## TiN(111) with a full O layer on the sites of the next N layer and one third of the O terminated by H, versus amorphous SiO2 (4.1 OH/nm²), initial uptake of HfCl4 after the inhibitor (dimethylamino)trimethylsilane (100 Pa; a full layer wherever it stays), at 10 Pa precursor
transition-state theory on r²SCAN+rVV10 (no better than guessing on published processes) results
remark: this method missed its lab check on sticking probabilities; first steps on ideal surfaces, not a film's selectivity; one patch of a glass that a learned potential made; the slab has a lower form; this approach missed its lab check on selectivity; uptake on SiO2 may be too high; uptake on oxidised TiN is rough
log10 of the uptake rate on oxidised TiN over that on SiO2 (150 °C): 13.7
log10 of the uptake rate on oxidised TiN over that on SiO2 (250 °C): 12.0